A neutral native cesium interstitial (Cs<sub>i</sub>) in CsVS<sub>2</sub>O<sub>8</sub> (space group P-3) (36-atom supercell, referenced to the pure elements) was studied in r2SCAN (remark: doubtful: it includes the strain energy of another functional's geometry), where its E<sub>f</sub> equals -0.4 eV.
Within MGGAC, the (11-20) surface of NbRuGe (space group P-6m2) (6.4 Å film) is found to have a theoretical E<sub>g</sub> of 0.0 eV.
Within WC, a 2D form of Pt<sub>2</sub>STe<sub>3</sub> is found to have an ionization potential of 4.7 eV.
Within HSE06, Cl substituting for C in tetragonal YC2 (space group I4/mmm) (1 in 16) is found to have a ΔE<sub>sub</sub> of 1.4 eV.
Within PET-MAD-S 1.6 (machine-learned potential), Mg<sub>3</sub>Zn<sub>2</sub>Sn (space group P4/mmm) is found to have a polycrystalline shear modulus in the Voigt-Reuss-Hill approximation of 15.45 GPa, an isotropic Young's modulus in the Voigt–Reuss–Hill (VRH) scheme of 41.83 GPa, an elastic constant C<sub>11</sub> of 65.98 GPa, an elastic constant C<sub>12</sub> of 33.57 GPa, an elastic constant C<sub>13</sub> of 42.47 GPa and an elastic constant C<sub>33</sub> of 59.00 GPa.
Ti<sub>4</sub>C<sub>2</sub>SbP (space group P-6m2) was studied in HSE06, where its DOS near E<sub>F</sub> (about ±0.4 eV) equals 0.385 states/eV per atom.
A neutral Hf-on-Pd antisite (site 4 of 4) in Hf2Pd9Sn (space group P4/mmm) (24-atom cell) was studied in r2SCAN, where its average outward movement of the atoms coordinating the defect site equals 0.040 Å and its displacement d<sub>max</sub> of the most displaced host atom equals 0.188 Å.
Within r2SCAN+rVV10, the (100) surface of InGaPSb (space group Pmm2) (14.7 Å film) is found to have a surface energy γ of 0.5 J m-2.
Silicon incorporated on the arsenic sublattice (SiAs) (site 3 of 3) in ScAs<sub>3</sub>S<sub>6</sub> (space group P2<sub>1</sub>/m) (1 in every 12 substituted) was studied in optB88-vdW, where its total spin moment per cell equals 0.979 μB and its highest spin magnetic moment among all atomic sites equals 0.256 μB.
Iodine incorporated on the chlorine sublattice (ICl) in a sheet of scandium oxide chloride (1 in every 8 substituted) was studied in r2SCAN (remark: doubtful), where its ionization potential equals 7.4 eV.
CrSeI (space group P21/m) was studied in r2SCAN+rVV10, where its highest spin magnetic moment among all atomic sites equals 3.094 μB.
Within MACE-MPA-0+D3(BJ) (machine-learned potential), a neutral As-on-Nb antisite (site 3 of 5) in TaNb5As2P4 (space group P1) (48-atom cell, from the pure elements) is found to have an E<sub>f</sub> of 3.1 eV.
Within r2SCAN, lead incorporated on the indium sublattice (PbIn) (6-fold site) in a sheet of In<sub>3</sub>Se<sub>4</sub> (1 in every 12 substituted) is found to have a ΔE<sub>sub</sub> of 0.2 eV.
Within r2SCAN, gold incorporated on the iron sublattice (AuFe) in Mn<sub>3</sub>FeSi<sub>4</sub> (space group R3) (1 in every 4 substituted) is found to have a DOS near E<sub>F</sub> (about ±0.4 eV) of 0.449 states/eV per atom, a degree of spin polarisation around E<sub>F</sub> of -40.33 %, a total spin moment per cell of 27.05 μB and a highest spin magnetic moment among all atomic sites of 2.341 μB.
Within LDA, the (101) surface of Zr<sub>4</sub>AuAs (space group P4/mcc) (thickness t = 6.3 Å) (remark: doubtful: it includes the strain energy of another functional's geometry) is found to have a surface energy γ of 2.0 J m-2.
A neutral zinc-on-gold antisite (ZnAu) (site 1 of 3) in Sr<sub>2</sub>Au<sub>4</sub>Zn<sub>3</sub>Ga (space group P-4m2) (30-atom supercell, referenced to the pure elements) was studied in r2SCAN, where its E<sub>f</sub> equals 0.7 eV.
A sheet of TaVMo2O11 (space group R3m) (2 layers) was studied in vdW-DF-C09 (remark: doubtful), where its ionization potential equals 8.5 eV.
TiNbNi2Si4 (space group P4mm) was studied in MS-PBEl, where its DOS near E<sub>F</sub> (about ±0.4 eV) equals 0.635 states/eV per atom.
La<sub>2</sub>Pt<sub>4</sub>Al<sub>3</sub>Si (space group P-4m2) was studied in HSE06, where its DOS near E<sub>F</sub> (about ±0.4 eV) equals 0.474 states/eV per atom.
Cobalt incorporated on the bismuth sublattice (CoBi) in Bi<sub>2</sub>Si<sub>3</sub>O<sub>9</sub> (space group P6<sub>3</sub>/m) (1 in every 4 substituted) was studied in PBE0, where its theoretical occupied-unoccupied gap equals 3.291 eV, its total spin moment per cell equals 4 μB and its highest spin magnetic moment among all atomic sites equals 3.092 μB.
The (010) surface of SbGaS<sub>2</sub>Te (space group Cc) (thickness t = 18.6 Å) was studied in HISS, where its theoretical direct gap E<sub>g</sub>,dir equals 1.872 eV.
A neutral tellurium-on-zinc antisite (TeZn) (next to 2 S and 2 Te) in Zn<sub>3</sub>STe<sub>2</sub> (space group C222) (24-atom supercell, referenced to the pure elements) was studied in r2SCAN, where its E<sub>f</sub> equals 2.4 eV.
Within PBEsol, RhCoCu2Al6 (space group P3m1) is found to have an elastic constant C<sub>33</sub> of 267.7 GPa, an elastic constant C<sub>44</sub> of 77.56 GPa, a Hill-averaged Poisson ratio of 0.248, a longitudinal sound velocity v<sub>l</sub> (polycrystalline) of 6.748 km/s, a transverse elastic wave velocity in the polycrystal of 3.908 km/s and a Debye temperature from elastic constants of 531.0 K.
Within r2SCAN, a neutral indium vacancy defect (VIn) in Mg<sub>3</sub>Au<sub>2</sub>In (space group Pmc2<sub>1</sub>) (24-atom simulation cell) is found to have an average outward movement of the atoms coordinating the defect site of -0.067 Å and a displacement d<sub>max</sub> of the most displaced host atom of 0.357 Å.
A neutral phosphorus vacancy defect (VP) in B<sub>3</sub>N<sub>2</sub>P (space group C222) (72-atom simulation cell) was studied in r2SCAN+D3(BJ), where its total spin moment per cell equals 1 μB and its highest spin magnetic moment among all atomic sites equals 0.135 μB.
Gold incorporated on the silver sublattice (AuAg) in NiAgCu<sub>2</sub>In<sub>2</sub> (space group P3m1) (1 in every 6 substituted) was studied in r2SCAN, where its a-axis lattice constant equals 4.430 Å, its c equals 5.415 Å, its avg. dopant–NN distance (14 neighbors) equals 2.868 Å and its relative variation of the volume per atom equals 0.003 %.
A neutral vanadium-on-chromium antisite in V<sub>2</sub>CrMn (space group Fm-3m) (32-atom supercell, referenced to the pure elements) was studied in r2SCAN, where its E<sub>f</sub> equals -0.1 eV.
Within HSE06, the (11-20) surface of Y<sub>2</sub>ScN<sub>3</sub> (space group P-3m1) (thickness t = 8.4 Å) is found to have a theoretical direct gap E<sub>g</sub>,dir of 1.039 eV.
GaAl<sub>2</sub>As<sub>3</sub> (space group Pmn2<sub>1</sub>) was studied in PBEsol, where its volume per atom equals 23 Å3/atom.
Ba<sub>3</sub>Sr<sub>3</sub>BiSb<sub>2</sub>Cl<sub>3</sub> (space group Cm) was studied in r2SCAN, where its density equals 4.500 g cm⁻³, its mean NN distance equals 3.293 Å, its a-axis lattice constant equals 8.498 Å, its b equals 14.73 Å, its c equals 7.803 Å and its β (conventional cell) equals 111.2 °.
Within PBEsol, LaCoGeN (space group P4/nmm) is found to have a DOS near E<sub>F</sub> (about ±0.4 eV) of 0.501 states/eV per atom.
Sc5SiS4 (space group I4/m) was studied in SCAN, where its DOS near E<sub>F</sub> (about ±0.4 eV) equals 0.411 states/eV per atom.